r2SCAN+U predicts that TbCrTeO6 [P-31c] (at 600 K) has a frequency below which heat is carried (50%) of 73 cm-1 and a frequency below which heat is carried (90%) of 267 cm-1.
r2SCAN+U+rVV10 gives Cs6Fe2O5 [No. 8] a computed least direct gap of 2.43 eV.
r2SCAN with spin–orbit coupling gives alpha-stannous sulfide [No. 62] (remark: The undoped crystal's own electrons and holes change the coefficient by 10 μV/K or more up to 10¹⁸ per cm³ at 600 K and up to 10¹⁹ at 900 K, and the second set's often at heavier doping and lower temperature too. Those values hang on the gap, and on giving electrons and holes the same relaxation time. r2SCAN usually makes a gap too narrow. HSE06 gives these bands a gap of 0.66 eV) a undoped conductivity over relaxation time (a, 300 K) of 0.00020 ×10¹⁸ per Ω m s, a undoped conductivity over relaxation time (a, 600 K) of 0.050 ×10¹⁸ per Ω m s, a undoped conductivity over relaxation time (a, 900 K) of 0.41 ×10¹⁸ per Ω m s, a undoped conductivity over relaxation time (b, 300 K) of 0.00024 ×10¹⁸ per Ω m s, a undoped conductivity over relaxation time (b, 600 K) of 0.059 ×10¹⁸ per Ω m s and a undoped conductivity over relaxation time (b, 900 K) of 0.47 ×10¹⁸ per Ω m s.
r2SCAN+U and HSE06 gives MnFe(PO4)2 [No. 31] (remark: signs depend on the cell's orientation) a piezoelectric strain coefficient (d15) of 1.0 pC/N, a piezoelectric strain coefficient (d24) of 0.4 pC/N, a piezoelectric strain coefficient (d31) of 4.9 pC/N, a piezoelectric strain coefficient (d32) of 3.7 pC/N and a piezoelectric strain coefficient (d33) of 2.6 pC/N.
r2SCAN with spin–orbit coupling gives holes in Ba3Sn2O7 [No. 65] a Seebeck coefficient at 300 K (doping 1e+18 per cm³) of 640 μV/K, a Seebeck coefficient at 300 K (doping 1e+19 per cm³) of 442 μV/K, a Seebeck coefficient at 300 K (doping 1e+20 per cm³) of 254 μV/K and a Seebeck coefficient at 300 K (doping 1e+21 per cm³) of 134 μV/K.
r²SCAN gives stannite-type CZGeS (remark: signs depend on the cell's orientation) an electrons' part of the Pockels coefficient (r41) of 2.68 pm/V and an electrons' part of the Pockels coefficient (r63) of 2.98 pm/V.
r²SCAN gives RuAsTe [No. 14] a rms displacement at 298 K (Ru, a) of 0.056 Å, a rms displacement at 298 K (Ru, b) of 0.054 Å, a rms displacement at 298 K (Ru, c) of 0.054 Å, a rms displacement at 298 K (As, a) of 0.066 Å, a rms displacement at 298 K (As, b) of 0.063 Å and a rms displacement at 298 K (As, c) of 0.066 Å.
r2SCAN+U gives NaFe3(SO4)2(OH)6 [C2] a highest phonon frequency of 3604 cm-1, a highest longitudinal phonon frequency at gamma of 3599 cm-1, a mean phonon frequency of 727 cm-1, a Debye temperature of the mean phonon frequency of 1394 K, a widest phonon gap of 2300 cm-1 and a zero point energy of 135.2 meV/atom.
r²SCAN gives monoclinic barium carbonate [No. 11] a nearest neighbours (C–O) of 1.29 Å and a nearest neighbours (Ba–O) of 2.71 Å.
r²SCAN gives GeSi3O8 [No. 154] a strongest Raman line of 455 cm-1, a strongest Raman line percent of area of 51, a strongest Raman line efficiency of 69 ×10⁻⁹ per cm per sr, a total Raman efficiency of 130 ×10⁻⁹ per cm per sr and a mean electronic permittivity of 2.50.
r²SCAN gives Ba2YbIrO6 [No. 225] (at 300 K) a frequency below which heat is carried (50%) of 84 cm-1 and a frequency below which heat is carried (90%) of 169 cm-1.
r2SCAN+rVV10 predicts that PbHfS3 [No. 62] has a computed least direct gap of 1.59 eV and a computed band gap with spin-orbit coupling of 1.45 eV.
r²SCAN gives SrPd2Si2 [No. 139] a highest phonon frequency of 298 cm-1, a mean phonon frequency of 172 cm-1, a Debye temperature of the mean phonon frequency of 331 K, a widest phonon gap of 72 cm-1, a zero point energy of 32.1 meV/atom and an isochoric specific heat at 298 K of 0.327 J/(g K).
r²SCAN predicts that ε-zinc dihydroxide has a vibrational free energy (50 K) of 165 meV/atom, a vibrational free energy (100 K) of 163 meV/atom, a vibrational free energy (200 K) of 156 meV/atom, a vibrational free energy (298 K) of 143 meV/atom, a vibrational free energy (600 K) of 78 meV/atom and a vibrational free energy (1000 K) of -53 meV/atom.
r2SCAN+U gives Sr3CoScO6 [R-3c] a volume of 13 Å³/atom.
r²SCAN predicts that terbium orthotantalate (TbTaO4) [No. 13] has a rms displacement at 298 K (O, a) of 0.074 Å, a rms displacement at 298 K (O, b) of 0.076 Å and a rms displacement at 298 K (O, c) of 0.077 Å.